| Formula | System | Theory | Remark | Result |
|---|---|---|---|---|
| bare Si(100), with buckled dimers (p(2×2)) | C atom (bonded to 3 C and N) of intact adsorbed tBuNH2, coverage 0.85 per nm² | PBEsol ΔSCF on r2SCAN+rVV10 geometries | - | carbon 1s ionisation energy referred to the adsorbate-free surface's vacuum level after calibration against a single measured line 292.02 eV |
| bare Cu(111) | C atom (in C6H18N3Ti; bonded to 3 H and N; one of 6 alike) of the adsorbed product of the step Ti(NMe2)4 → Ti(NMe2)3* + NMe2*, coverage 1.14 per nm² | PBEsol ΔSCF on r2SCAN+rVV10 geometries | its lab check passed, but had no case like this; the product may have lower forms | C 1s binding energy (referenced to the Fermi level, calibrated to one measured line) 285.45 eV |